Calculated properties

When Al3Lu (Pm-3m, #221) (off-stoichiometric, +0.2 at.% Lu) is calculated with PBEsol + transition-state theory with r2SCAN vibrations (remark: the same calculation in r2SCAN missed its lab check on diffusion in compounds; a lower path may exist), the Arrhenius activation energy at 300 °C of the net-transport (not tracer) diffusivity of Lu is 1.81 eV, the log10 of the net-transport (not tracer) diffusivity of Lu in cm²/s at 100 °C is -28.3, the log10 of the net-transport (not tracer) diffusivity of Lu in cm²/s at 300 °C is -19.7 and the log10 of the net-transport (not tracer) diffusivity of Lu in cm²/s at 400 °C is -17.4. When LuSi (Cmcm, #63) (off-stoichiometric, +0.2 at.% Lu) is calculated with r2SCAN + transition-state theory with r2SCAN vibrations (remark: this method missed its lab check on diffusion in compounds; a lower path may exist), the Arrhenius activation energy at 300 °C of the net-transport (not tracer) diffusivity of Lu (along a) is 3.54 eV, the log10 of the net-transport (not tracer) diffusivity of Lu in cm²/s at 100 °C (along a) is -50.6, the log10 of the net-transport (not tracer) diffusivity of Lu in cm²/s at 300 °C (along a) is -33.9, the log10 of the net-transport (not tracer) diffusivity of Lu in cm²/s at 400 °C (along a) is -29.3, the prefactor of the net-transport (not tracer) diffusivity of Lu (along a) is 0.002 cm²/s and the activation volume of the net-transport (not tracer) diffusivity of Lu (along a) is 0.98 atomic volumes.